Computed values

ZB GaAs, defect pair of Sn substituting for Ga and a vacant Ga site, charge -1, spin 1/2, about C1 symmetry, nucleus: As with 3 Ga at 2.45 to 2.46 Å, with the most spin; HSE06 hybrid DFT (remark: probably depends on the cell's size; sensitive to the k-mesh; the isotropic part lacks core polarization; in a test radical the isotropic part was over 25% off the all-electron value); isotropic ⁷⁵As hyperfine coupling a: 399 MHz; axial ⁷⁵As hyperfine coupling b (A∥ = a + 2b): 156 MHz